First-principles data

Rb2CuPuBr6 (C2/m); r2SCAN+rVV10; nearest-neighbour Cu–Br distance: 2.34 Å; nearest-neighbour Pu–Br distance: 2.84 Å; nearest-neighbour Rb–Br distance: 3.46 Å